Compound; System; Method; Remark; log₁₀ of the uptake-rate ratio of TiSi2(001) to SiO2 at 250 °C; log₁₀ of the uptake-rate ratio of TiSi2(001) to SiO2 at 350 °C
bare C54-TiSi2(001) surface relative to amorphous SiO2 (OH density 4.1 nm⁻²); initial uptake of bis(acetylacetonato)dicarbonylruthenium with no inhibitor, precursor at 10 Pa; transition-state theory on optB88-vdW//r2SCAN+rVV10 (no better than guessing on published processes); "r2SCAN+rVV10 missed its lab check on sticking probabilities; first steps on ideal surfaces, not a film's selectivity; one patch of a glass that a learned potential made; the slab has a lower form; this approach missed its lab check on selectivity; uptake on SiO2 is rough; uptake on TiSi2(001) may be too high"; 9.8; 8.8